First-principles data

Task: estimate the DFT (r2SCAN) result for TiRhSi2 [Pnma].
Answer: bulk modulus 171 GPa